Simulation summary

amorphous oxide of In and Ga in the atomic ratio 2:1, O atom (of a hydroxyl; neighbours In at 2.11 Å (which has 5 O), In at 2.25 Å (5 O), In at 2.31 Å (6 O); H at 0.989 Å; 0.99 Å from the defect) at interstitial H (charge +1; as a hydroxyl; nearest metals In at 2.5 Å, In at 2.6 Å, Ga at 2.6 Å, In at 2.6 Å and In at 2.7 Å), 1 eV smearing, energy calibration from the experimental ZnO peak position by r2SCAN with half a core hole (remark: such values missed their lab check; a learned potential made the glass) => O K-edge absorption onset at a cross section of 0.25 Mb 533.55 eV, centroid energy of the O K-edge absorption spectrum between 528 and 548 eV 539.83 eV, O K-edge NEXAFS peak position (1st of 2) 534.8 eV, O K-edge NEXAFS peak energy (2nd peak out of 2) 539.8 eV
a-InGaZnO4 model prepared by cooling at 3 K/ps, O atom (neighbours Ga at 1.87 Å (which has 5 O), Ga at 1.89 Å (4 O), Zn at 2.00 Å (4 O), In at 2.24 Å (6 O)), defect-free quenched configuration #8, spectral broadening 1 eV, measured ZnO peak used as the energy calibration standard by r2SCAN with a full core hole (remark: such values missed their lab check; a learned potential made the glass) => O K-edge absorption onset at a cross section of 0.25 Mb 533.01 eV, centroid energy of the O K-edge absorption spectrum between 528 and 548 eV 538.98 eV, O K-edge NEXAFS peak position (1st of 2) 535.3 eV, O K-edge NEXAFS peak energy (2nd peak out of 2) 544.3 eV